## VMo3Cu4Al4 in I4mm, #107, under an applied pressure of 8 GPa
DFT-r2SCAN results
remark: without LO-TO splitting
highest phonon wavenumber at q = 0 (without LO–TO splitting): 340 cm^-1

## CaZr2Pd2 in I4/mmm
DFT-PBEsol results
remark: without LO-TO splitting
highest phonon wavenumber at q = 0 (without LO–TO splitting): 214 cm^-1

## IrIn2 in C2/m, #12, (001) in-plane biaxial strain of +4.5%, no out-of-plane cell relaxation
DFT-r2SCAN results
remark: without LO-TO splitting
highest phonon wavenumber at q = 0 (without LO–TO splitting): 150 cm^-1

## Si3C2 in Cm, +0.8% biaxial strain in the (001) plane
DFT-r2SCAN results
remark: without LO-TO splitting
highest phonon wavenumber at q = 0 (without LO–TO splitting): 930 cm^-1

## lutetium dititanate (Lu2Ti2O7) in C2/m, #12, uniaxial strain ∥ [001]: -3%
DFT-PBEsol results
remark: without LO-TO splitting
highest phonon wavenumber at q = 0 (without LO–TO splitting): 852 cm^-1

## WPd3 in P63/mmc
HSEsol results
remark: without LO-TO splitting
highest phonon wavenumber at q = 0 (without LO–TO splitting): 249 cm^-1

## La2SbTe in P4/mmm, #123
DFT-PBEsol results
remark: without LO-TO splitting
highest phonon wavenumber at q = 0 (without LO–TO splitting): 154 cm^-1

## VAu in P4/nmm, #129, under an applied pressure of 4 GPa
MACE-MPA-0 (machine-learned potential) results
remark: without LO-TO splitting
highest phonon wavenumber at q = 0 (without LO–TO splitting): 180 cm^-1

## KCdP in P-6m2, #187
DFT-r2SCAN results
remark: without LO-TO splitting
highest phonon wavenumber at q = 0 (without LO–TO splitting): 277 cm^-1

## RbZnSbI6 in P312, #149
DFT-r2SCAN results
remark: without LO-TO splitting
highest phonon wavenumber at q = 0 (without LO–TO splitting): 155 cm^-1

## ordered Sn0.0625Ge0.75Si0.1875 in P3m1, #156, (0001) in-plane biaxial strain of -3%
DFT-PBEsol results
remark: without LO-TO splitting
highest phonon wavenumber at q = 0 (without LO–TO splitting): 405 cm^-1

## Sr2IrH5 in I4mm, #107
DFT-HSE06 results
remark: without LO-TO splitting
highest phonon wavenumber at q = 0 (without LO–TO splitting): 2000 cm^-1

## Cs2RbWF6 in Fm-3m, #225
DFT-PBEsol results
remark: without LO-TO splitting
highest phonon wavenumber at q = 0 (without LO–TO splitting): 529 cm^-1

## SrVF6 in R-3m, #166, (11-20) in-plane biaxial strain of +1%
SevenNet-l3i5+D3(BJ) (machine-learned potential) results
remark: without LO-TO splitting
highest phonon wavenumber at q = 0 (without LO–TO splitting): 580 cm^-1

## LaAuAl in C2/m, #12
MACE-MPA-0 (machine-learned potential) results
remark: without LO-TO splitting
highest phonon wavenumber at q = 0 (without LO–TO splitting): 275 cm^-1

## ordered Cd0.5Mg0.5S in Pmn21, #31
DFT-r2SCAN results
remark: without LO-TO splitting
highest phonon wavenumber at q = 0 (without LO–TO splitting): 351 cm^-1

## In4BiSb3 in P-43m, #215, under uniaxial strain of +2.4% in the [001] direction, other dimensions fixed
DFT-PBEsol results
remark: without LO-TO splitting
highest phonon wavenumber at q = 0 (without LO–TO splitting): 161 cm^-1

## Mo2SnS6 in P-3m1, #164, cell parameters taken from Hf2SnS6
rVV10 results
remark: without LO-TO splitting
highest phonon wavenumber at q = 0 (without LO–TO splitting): 331 cm^-1

## CsRb2Br3 in P-3m1, #164, cell parameters taken from CsRb2Cl3
DFT (LDA) results
remark: without LO-TO splitting
highest phonon wavenumber at q = 0 (without LO–TO splitting): 140 cm^-1

## CsAgAu2Se2 in C2/m, #12
PET-OMat-S (machine-learned potential) results
remark: without LO-TO splitting
highest phonon wavenumber at q = 0 (without LO–TO splitting): 238 cm^-1

## Ba3Au2Zn2As4 in P-3m1, #164, uniaxial strain ∥ [1-100]: -1.5%
DFT-PBEsol results
remark: without LO-TO splitting
highest phonon wavenumber at q = 0 (without LO–TO splitting): 195 cm^-1

## Hf2ZrS4Se2 in Cm, #8
HSE06+D3(BJ) results
remark: without LO-TO splitting
highest phonon wavenumber at q = 0 (without LO–TO splitting): 328 cm^-1

## sodium zinc arsenate (NaZnAsO4) in I-4, #82, under uniaxial strain of +2% in the [100] direction, other dimensions fixed
DFT-PBEsol results
remark: without LO-TO splitting
highest phonon wavenumber at q = 0 (without LO–TO splitting): 805 cm^-1

## KRhSe2 in R3m, #160
rev-vdW-DF2 results
remark: without LO-TO splitting
highest phonon wavenumber at q = 0 (without LO–TO splitting): 227 cm^-1

## Y2CN2O2 in P63/mmc, #194, uniaxial strain ∥ [0001]: +2.25%
DFT-r2SCAN results
remark: without LO-TO splitting
highest phonon wavenumber at q = 0 (without LO–TO splitting): 2214 cm^-1

## Mo3Ir in Pm-3n, #223, under an applied pressure of 7.5 GPa
DFT-HSE06 results
remark: without LO-TO splitting
highest phonon wavenumber at q = 0 (without LO–TO splitting): 232 cm^-1

## MgGeP2O8 in C2/m, -2% uniaxial strain along [001]
r2SCAN+D3(BJ) results
remark: without LO-TO splitting
highest phonon wavenumber at q = 0 (without LO–TO splitting): 1261 cm^-1

## Cu7Si in Fm-3m, #225, uniaxial strain ∥ [110]: -1%
DFT-r2SCAN results
remark: without LO-TO splitting
highest phonon wavenumber at q = 0 (without LO–TO splitting): 294 cm^-1

## CGeSi4 in Imm2, #44
DFT-r2SCAN results
remark: without LO-TO splitting
highest phonon wavenumber at q = 0 (without LO–TO splitting): 595 cm^-1

## C16 Zr2Ni in I4/mcm, +1.5% uniaxial strain along [110]
DFT-HSE06 results
remark: without LO-TO splitting
highest phonon wavenumber at q = 0 (without LO–TO splitting): 207 cm^-1

## ScCu4Cd in F-43m, on the lattice of ScCu4In
DFT-HSE06 results
remark: without LO-TO splitting
highest phonon wavenumber at q = 0 (without LO–TO splitting): 285 cm^-1

## chalcopyrite zinc tin antimonide, (001) in-plane biaxial strain of +3.6%
DFT (LDA) results
remark: without LO-TO splitting
highest phonon wavenumber at q = 0 (without LO–TO splitting): 196 cm^-1